Simulation summary

Calculations on Pt5S4 (space group P21/c) with TPSS yield an electronic DOS in a window of about ±0.4 eV centered on the Fermi energy of 0.307 states/eV per atom.
Calculations on La4MnFe3Si4 (space group P-4m2) (biaxially strained by +1.5% in the (110) plane) with PBEsol yield an electronic DOS in a window of about ±0.4 eV centered on the Fermi energy of 0.940 states/eV per atom, a spin polarization ratio near the Fermi energy of -18.73 %, a highest spin moment of any atom of 1.342 μB, an energy difference ΔE with respect to the unstrained lattice of 3.990 meV atom⁻¹ and an average in-plane stress (tensile positive) of 2.143 GPa.
Calculations on ZrSn3Se8 (space group R-3m) (lattice parameters set to ZrSn3S8 values) with PBE (remark: doubtful) yield an electronic DOS in a window of about ±0.4 eV centered on the Fermi energy of 0.266 states/eV per atom.
Calculations on NbW2MoSe8 (space group Pmm2) (uniaxial strain ∥ [001]: -3.6%, transverse dimensions constant) with GFN1-xTB (tight binding) (remark: doubtful: the average over energy may be far from the value at the Fermi level itself, and can even change the other way) yield an electronic DOS in a window of about ±0.4 eV centered on the Fermi energy of 0.319 states/eV per atom.